crystal	space group	system	theory	remark	magnetic moment [μB/atom]
NbRhSb	F-43m	-	r2SCAN	doubtful	0.33
YNiO3 (yttrium nickelate)	Pnma, orthorhombic	(100)-oriented surface, 8.2 Å film	PBEsol	-	0.07
Ni3Fe	P4/nmm	(100) surface, 6.1 Å film	HSE06	-	1.41
Sn4Mn6LaGe2	P6/mmm, hexagonal	(10-11)-oriented surface, 8.1 Å film	PBEsol	-	1.12
CoBaSi	P4/nmm, tetragonal	(100)-oriented surface, 3.9 Å film	GAM	-	0.13
IrCo2NiGa4	R-3m	(10-10) surface, 4.7 Å film	r2SCAN	-	0.40
Ni4PdCo2	R-3m, rhombohedral	(11-20)-oriented surface, 5.0 Å film	r2SCAN+rVV10	-	1.08
CoRhMnSi	F-43m, cubic	(110)-oriented surface, 4.1 Å film	PBEsol	-	1.17
MgNi3	P63/mmc	-	LDA	-	0.28
Ti2Cr2C3	R-3m	(10-11) surface, 7.6 Å film	r2SCAN	-	0.38
Rh2Ni3	R-3m	(0001) surface, 10.3 Å film	LDA (VWN)	-	0.66
LaMn3Rh3P4	P-6m2	-	r2SCAN	-	0.60
NiPdCo3	R3m, rhombohedral	(11-20)-oriented surface, 8.9 Å film	PBEsol	-	1.24
CuCo3	R-3m, rhombohedral	(11-20)-oriented surface, 7.4 Å film	r2SCAN+rVV10	-	1.39
Al2CoRu2	I4/mmm, tetragonal	(001)-oriented surface, 21.1 Å film	r2SCAN	-	0.65
LaCu2F6	C2/m	(110) surface, 11.1 Å film	PBEsol	-	0.11